Computed values

We ran DFT (PBEsol) on the V$_{Zn}^{×}$ defect in Zn$_{2}$SnSe$_{4}$ in P$\bar{4}$2m (28-atom simulation cell, with respect to the elemental phases) and found that its defect formation energy is 2.88 eV.
We ran SevenNet-l3i5 (machine-learned potential) on the V$_{Mn}^{×}$ defect (site 1 of 4) in NbMn$_{8}$Ru$_{3}$ in P3m1 (36-atom simulation cell, with respect to the elemental phases) and found that its defect formation energy is 1.26 eV.
We ran MACE-MPA-0 (machine-learned potential) on a neutral Ag vacancy (site 1 of 2) in Au4Ag3Al in P4/mmm (32-atom cell, from the pure elements) and found that its defect formation energy is 0.70 eV.
We ran vdW-DF-C09 on a neutral Mo vacancy in MoNi3 in P63/mmc (24-atom cell, Ni-rich) (remark: doubtful: it includes the strain energy of another functional's geometry) and found that its defect formation energy is 1.43 eV.
When the N$_{i}^{×}$ defect in zincblende BN (in the boron-rich limit, using a cell of 54 atoms) is calculated with r2SCAN meta-GGA, the defect formation energy is 12.51 eV.
We ran HSE06 hybrid DFT on the Ca$_{i}^{×}$ defect in CaLa$_{3}$Te$_{4}$ in Cmmm (32-atom simulation cell, with respect to the elemental phases) (remark: doubtful: it includes the strain energy of another functional's geometry) and found that its defect formation energy is 2.96 eV.
When the As$_{Al}^{×}$ defect (site 1 of 2) in Ga$_{3}$Al$_{4}$As$_{7}$ in Imm2 (28-atom simulation cell, with respect to the elemental phases) is calculated with DFT (PBEsol), the defect formation energy is 2.22 eV.
When a neutral F interstitial in MgV2ZrO6 in R3 (40-atom cell, from the pure elements) is calculated with r2SCAN+rVV10 (remark: doubtful: the run may have ended in a false, metastable or unconverged electronic or spin state), the defect formation energy is -2.37 eV.
We ran HSE06 hybrid DFT on the V$_{Al}^{×}$ defect in Zr$_{3}$Ir$_{2}$RhAl$_{3}$ in P31m (27-atom simulation cell, with respect to the elemental phases) (remark: doubtful: it includes the strain energy of another functional's geometry) and found that its defect formation energy is 2.98 eV.
We ran PET-MAD-S 1.6 (machine-learned potential) on the V$_{Nb}^{×}$ defect (site 1 of 2) in ordered NbW$_{0.5}$Mo$_{0.5}$Si$_{4}$ in Cmm2 (36-atom simulation cell, with respect to the elemental phases) and found that its defect formation energy is 4.27 eV.
We ran r2SCAN-L on the B$_{P}^{×}$ defect in LaCo$_{2}$BP in I4mm (25-atom simulation cell, with respect to the elemental phases) (remark: doubtful: it includes the strain energy of another functional's geometry) and found that its defect formation energy is 1.47 eV.
We ran DFT (PBEsol) on the V$_{As}^{×}$ defect (site 2 of 4) in Ga$_{5}$Al$_{2}$As$_{4}$Sb$_{3}$ in P1 (42-atom simulation cell, with respect to the elemental phases) (remark: doubtful) and found that its defect formation energy is 2.88 eV.
When the Se$_{i}^{×}$ defect in TiSn$_{2}$PtSe$_{8}$ in P1 (24-atom simulation cell, with respect to the elemental phases) is calculated with r2SCAN+rVV10, the defect formation energy is 1.33 eV.
When the V$_{S}^{×}$ defect (site 1 of 6) in Cd$_{4}$HgZnS$_{6}$ in P3m1 (36-atom simulation cell, with respect to the elemental phases) is calculated with DFT-LDA (remark: doubtful: it includes the strain energy of another functional's geometry), the defect formation energy is 3.27 eV.
When the Ru$_{Ir}^{×}$ defect in W$_{3}$Mo$_{3}$RuIr in R3 (32-atom simulation cell, with respect to the elemental phases) is calculated with HSE06 hybrid DFT (remark: doubtful: it includes the strain energy of another functional's geometry), the defect formation energy is 0.51 eV.
We ran DFT (PBEsol) on the Cd$_{Hg}^{×}$ defect in ordered Cd$_{0.75}$Hg$_{0.25}$Se in Pm (-1.2% equibiaxial strain in (100) ∥ {0001}_hex, supercell size: 32 atoms, pure elemental reservoirs) and found that its defect formation energy is -0.76 eV.
We ran r2SCAN meta-GGA on the V$_{C}^{×}$ defect (site 2 of 3) in Si$_{6}$C$_{5}$Ge in C222 (72-atom simulation cell, with respect to the elemental phases) and found that its defect formation energy is 2.81 eV.
When the Ti$_{Co}^{×}$ defect in Ti$_{2}$CrCo in P4/mmm (32-atom simulation cell, with respect to the elemental phases) is calculated with BEEF-vdW (remark: doubtful: it includes the strain energy of another functional's geometry), the defect formation energy is 1.52 eV.
We ran PET-MAD-S 1.6 (machine-learned potential) on the Hf$_{Ti}^{×}$ defect (next to 8 Ge and 4 Ti) in ordered Hf$_{0.25}$Ti$_{0.75}$Ge in Pmmm (32-atom simulation cell, with respect to the elemental phases) and found that its defect formation energy is 0.15 eV.
We ran MACE-MPA-0 (machine-learned potential) on the O$_{i}^{×}$ defect in YCd$_{2}$BiO$_{6}$ in R3 (30-atom simulation cell, with respect to the elemental phases) and found that its defect formation energy is 0.92 eV.
When the Se$_{Br}^{×}$ defect in a sheet of PtSe$_{2}$Br$_{2}$ (20-atom simulation cell, with respect to the elemental phases) is calculated with MACE-MPA-0+D3(BJ) (machine-learned potential), the defect formation energy is 1.22 eV.
We ran r2SCAN meta-GGA on a neutral In vacancy (6-fold site) in In5GaS8 in I-4 (28-atom cell, from the pure elements) and found that its defect formation energy is -0.37 eV.
We ran DFT (PBEsol) on the V$_{Ge}^{×}$ defect (site 1 of 3) in Sr$_{2}$MgPd$_{3}$Ge$_{4}$ in P$\bar{4}$m2 (30-atom simulation cell, with respect to the elemental phases) and found that its defect formation energy is 1.33 eV.
When the N$_{C}^{×}$ defect in PbC$_{2}$N$_{2}$S$_{2}$ in C2/c (28-atom simulation cell, with respect to the elemental phases) is calculated with DFT-LDA (remark: doubtful: it includes the strain energy of another functional's geometry), the defect formation energy is 1.18 eV.
We ran HSE06 hybrid DFT on a neutral Cu interstitial in MgZn5S4Se2 in Cm (24-atom cell, from the pure elements) (remark: doubtful: it includes the strain energy of another functional's geometry) and found that its defect formation energy is 2.96 eV.
When the V$_{Pd}^{×}$ defect (site 1 of 5) in ordered Zr$_{0.5}$Ti$_{0.5}$Pd$_{7}$ in P4/mmm (32-atom simulation cell, with respect to the elemental phases) is calculated with r2SCAN meta-GGA, the defect formation energy is 1.37 eV.
When the V$_{Se}^{×}$ defect (site 4 of 8) in ordered CuGa$_{0.75}$Al$_{0.25}$Se$_{2}$ in P1 (32-atom simulation cell, with respect to the elemental phases) is calculated with HSE06 hybrid DFT (remark: doubtful: it includes the strain energy of another functional's geometry), the defect formation energy is 3.03 eV.
We ran HSE06 hybrid DFT on the Be$_{i}^{×}$ defect in BeZn$_{6}$S$_{4}$Te$_{3}$ in Cm (28-atom simulation cell, with respect to the elemental phases) (remark: doubtful: it includes the strain energy of another functional's geometry) and found that its defect formation energy is 2.84 eV.
When a neutral In vacancy (next to 1 As and 3 Sb) in InAlAsSb in R3m (32-atom cell, from the pure elements) is calculated with DFT-LDA (remark: doubtful: it includes the strain energy of another functional's geometry), the defect formation energy is 2.08 eV.
When the P$_{As}^{×}$ defect (next to 1 Ga and 3 In) in ordered In$_{0.5}$Ga$_{0.5}$P$_{0.75}$As$_{0.25}$ in Pm (32-atom simulation cell, with respect to the elemental phases) is calculated with DFT-LDA (remark: doubtful: it includes the strain energy of another functional's geometry), the defect formation energy is -0.08 eV.
When the Mg$_{Cu}^{×}$ defect (site 1 of 4) in Mg$_{3}$YCu$_{8}$ in P1 (36-atom simulation cell, with respect to the elemental phases) is calculated with HSE06 hybrid DFT (remark: doubtful: it includes the strain energy of another functional's geometry), the defect formation energy is 0.77 eV.
We ran r2SCAN meta-GGA on a neutral C interstitial in Hf2Pd3Ag in P4mm (24-atom cell, from the pure elements) and found that its defect formation energy is 1.24 eV.